DFT results

## rhombohedral Li2TlLaBr6 in R3
r²SCAN+rVV10 results
energy separation between the two highest valence bands: 0.57 eV

## orthorhombic Cs3TaS4 in Pnma
r²SCAN+rVV10 results
energy separation between the two highest valence bands: 0.00 eV

## triclinic K2Mo4O13 in P-1
r²SCAN results
energy separation between the two highest valence bands: 0.00 eV

## monoclinic K3SiS3 in C2/m
r²SCAN+rVV10 results
energy separation between the two highest valence bands: 0.24 eV